Crystal  Symmetry  Method  N(E) within ~0.4 eV of EF [states/eV per atom]
Pt2Se3Te  P1  r2SCAN+D3(BJ)  0.279